orthorhombic La2Rh4Sb3 (space group Cmce, no. 64)
functional: r2SCAN
incompressibility: 124 GPa

Hf2NSn MAX phase (space group P6_3/mmc, no. 194)
functional: PBEsol
density: 12.48 g/cm³
energy relative to the most stable decomposition products: 26 meV per atom
density of states at the Fermi level: 0.37 per eV per atom

ScMnPt6 (space group P4/mmm)
functional: r2SCAN
atomic volume: 15 Å³/atom

TaCu (space group P4/nmm), (103) surface
functional: r2SCAN+rVV10
γ_surf: 2.7 J m⁻²

orthorhombic As4Sc5Te (space group Immm, no. 71), N interstitial defect (N_{i})
functional: r2SCAN
binding energy (BE) of one additional N atom: -0.54 eV
excess volume of the cell with one added N atom over the pristine cell: 13.2 Å^3
net cell magnetic moment change ΔM for one added N atom: 0.00 Bohr magnetons

rhombohedral B2CaGeO6 (space group R-3, no. 148)
functional: derived from HSE06, and from the study of self-trapping (r2SCAN, with the carrier's self-interaction removed), with any spin-orbit correction
computed E_g (incl. any SOC shift) − STH level depth: 4.48 eV

monoclinic S6Sb3Te (110) surface (space group P2_1/m, no. 11)
functional: r2SCAN+rVV10
remark: perhaps lowered by a distortion
γ_surf: 0.2 J m⁻²

cubic HfTc2Zr (110) surface (space group Fm-3m, no. 225)
functional: r2SCAN
remark: on (110), with the saddle 0.51 eV below the gas
r2SCAN H2O(g) dissociative chemisorption barrier: 0.00 eV

orthorhombic La9Ni5O19 (space group Fmm2, no. 42), Si interstitial defect (Si_{i})
functional: r2SCAN+U
net cell magnetic moment change ΔM for one added Si atom: 2 Bohr magnetons

Ba5Bi2O2 (space group Pnma), (001) surface, slab: large
functional: the study of adsorption in HSE06+D4 (starting from r2SCAN's structures)
remark: at this coverage
H* adsorption energy ΔE_ads (hybrid DFT, HSE06+D4): 0.04 eV

cubic FeNi2O4 (space group Fd-3m, no. 227)
functional: r2SCAN+U
modulus of elasticity in shear: 57 GPa
Young modulus: 155 GPa

orthorhombic CdMg2S2Se (space group Cmc2_1, no. 36)
functional: r2SCAN+rVV10
ΔE_f: -1.3 eV atom⁻¹

monoclinic Al31As24OsSb8 (space group Cm, no. 8)
functional: r2SCAN+rVV10
magnetization M: 0.0 Bohr magnetons per atom

orthorhombic Bi2MoO6 (130) surface (space group Cmce, no. 64)
functional: r2SCAN
γ_surf: 0.5 J m⁻²

Gd7ScMo12O48 (space group Cm)
functional: r2SCAN
density: 4.39 g/cm³
energy relative to the most stable decomposition products: 18 meV per atom
E_coh per atom: 6.15 eV atom⁻¹

Sr2MoO4 (space group Cmce)
functional: r2SCAN+U
density: 5.49 g/cm³
energy relative to the most stable decomposition products: -6 meV per atom

cubic BiLa3O6 (space group I2_13, no. 199)
functional: r2SCAN
ΔE_f: -3.1 eV atom⁻¹

Bi3SbTe6 (space group R-3m)
functional: r2SCAN+D4
incompressibility: 27 GPa

rhombohedral Ca4O5Sr (space group R-3m, no. 166)
functional: r2SCAN+rVV10
ΔE_f: -3.2 eV atom⁻¹

cubic CrRh7 (space group Fm-3m, no. 225)
functional: r2SCAN
highest magnetic moment on any atom: 2.90 Bohr magnetons
magnetization: 0.18 T
magnitude of the spin polarisation P at the Fermi energy: 18 %
magnetic energy difference ΔE = E_other − E_FM (lowest-energy other order): 158 meV per magnetic atom

triclinic Ag16LuSe32Y15 (010) surface (space group P1, no. 1)
functional: r2SCAN
γ_surf: 0.5 J m⁻²

InGeTe (space group R-3m)
functional: r2SCAN+rVV10
magnetization M: 0.0 Bohr magnetons per atom

orthorhombic Mg5SnY6 (space group Cmmm, no. 65)
functional: r2SCAN
density: 3.94 g/cm³
energy relative to the most stable decomposition products: 25 meV per atom
E_coh per atom: 3.30 eV atom⁻¹
density of states at the Fermi level: 0.88 per eV per atom

orthorhombic AlCdNO (010) surface (space group Pca2_1, no. 29)
functional: r2SCAN
γ_surf: 1.1 J m⁻²